Task: estimate the PBEsol+DMFT result for the MnCu4Se4(001) surface in I-42m, No. 121 (film thickness 16.7 Å).
Answer: maximum PM-phase persistent d-shell moment 3.772 μ_B and maximum short-time (τ = 0) d-shell moment 3.913 μ_B

Task: estimate the MACE-MPA-0 (machine-learned potential) result for neutral hydrogen in an interstitial position in Ge3Si5 in P-4m2, No. 115 (Ge-rich limit, 32-atom supercell).
Answer: energy of formation 0.9 eV

Task: estimate the DFT (LDA) result for sodium metathioborate (NaBS2) in R-3c, No. 167.
Answer: calculated largest energy gap near the Fermi level 2.357 eV and calculated occupied-unoccupied gap 2.357 eV

Q: What does DFT-HSE06 give for the CuNiCo2(11-20) surface in P3m1, No. 156 (film thickness 4.9 Å)?
A: The calculated band gap is 0.0 eV.